Simulation summary

Mg₃Si₄O₁₀(O₂) (space group Cc, No. 9)
functional: r2SCAN+rVV10 and r2SCAN
electron–LO-phonon coupling constant α_e: 8.06

La₂Ti₂SiO₉ (space group C2/m, No. 12)
functional: r²SCAN
electron–LO-phonon coupling constant α_e: 7.51